Simulation summary

Within PBE0-D3(BJ)//ωB97X-D3(BJ), gaseous Ir(CH3CH(CH3)O)F5 (remark: the doublet is spin-contaminated, so the true gap may be twice this; strong spin-orbit coupling is left out) is found to have an energy of the doublet relative to the quartet of 35.9 kJ/mol.

Within ωB97M(2)//PBE0-D3(BJ), gaseous ReCl4 (remark: a ground state's spin is unsure) is found to have an energy of the doublet relative to the quartet of 8.8 kJ/mol.

gaseous Co(OSi(NH2)3)Cp was studied in PW6B95-D3(BJ)//ωB97X-D3(BJ) (remark: a ground state's spin is unsure), where its energy of the doublet relative to the quartet equals 9.4 kJ/mol.

Within r²SCAN-D4//ωB97X-D3(BJ), gaseous Co(SiH2Cl)(tmeda)Cl (tmeda: tetramethylethylenediamine) is found to have an energy of the doublet relative to the quartet of 18.8 kJ/mol.

gaseous TiEt was studied in PBE0-D3(BJ) (remark: a ground state's spin is unsure), where its energy of the doublet relative to the quartet equals 42.9 kJ/mol.

gaseous Co(SiH2Cl)Cl was studied in r²SCAN-D4//ωB97X-D3(BJ), where its energy of the doublet relative to the quartet equals 0.8 kJ/mol.

Within ωB97M(2)//PBE0-D3(BJ), gaseous Co(tfac)2 (tfac: trifluoroacetylacetonato) is found to have an energy of the doublet relative to the quartet of 10.3 kJ/mol.

Within r²SCAN-D4//ωB97X-D3(BJ), gaseous Ir(CH3O)F5 (remark: the doublet is spin-contaminated, so the true gap may be twice this; strong spin-orbit coupling is left out) is found to have an energy of the doublet relative to the quartet of 39.2 kJ/mol.

gaseous Co(NH2NH)Cl was studied in PBE0-D3(BJ)//ωB97X-D3(BJ), where its energy of the doublet relative to the quartet equals 40.7 kJ/mol.

Within ωB97M-V//PBE0-D3(BJ), gaseous Co(guan)2 (guan: N,N'-diisopropyl-2-dimethylamidoguanidinato) (remark: a ground state's spin is unsure) is found to have an energy of the doublet relative to the quartet of 33.2 kJ/mol.

Within ωB97M(2)//PBE0-D3(BJ), gaseous ReBr4 (remark: a ground state's spin is unsure) is found to have an energy of the doublet relative to the quartet of 9.4 kJ/mol.

Within ωB97M-V//PBE0-D3(BJ), gaseous RhI2 (remark: a ground state's spin is unsure) is found to have an energy of the doublet relative to the quartet of 3.5 kJ/mol.

Within ωB97M-V//ωB97X-D3(BJ), gaseous CoO(CO)3 (remark: the doublet is spin-contaminated, so the true gap may be twice this) is found to have an energy of the doublet relative to the quartet of 2.9 kJ/mol.

gaseous Ir(C2H5)F5 was studied in PW6B95-D3(BJ)//ωB97X-D3(BJ) (remark: strong spin-orbit coupling is left out), where its energy of the doublet relative to the quartet equals 8.6 kJ/mol.

Within PW6B95-D3(BJ)//ωB97X-D3(BJ), gaseous Co(NH2NH)(tmeda)Cl (tmeda: tetramethylethylenediamine) is found to have an energy of the doublet relative to the quartet of 28.7 kJ/mol.